{"compound": "PtTa2S2Se4", "system": "P substituting for Se (3-fold site) in a sheet, 25% P", "method": "DFT (r2SCAN)", "lattice constant a [Å]": 3.277, "lattice constant b [Å]": 18.76, "height between the outermost atoms [Å]": 3.580, "mean distance from the doped site to its 3 nearest neighbours [Å]": 2.513, "change in area per atom [%]": -3.016}
{"compound": "SrNi4Sn2", "space_group": "I4/mcm", "system": "(101) surface, 13.7 Å film", "method": "SG4", "remark": "doubtful: it includes the strain energy of another functional's geometry", "surface energy [J/m2]": 1.38}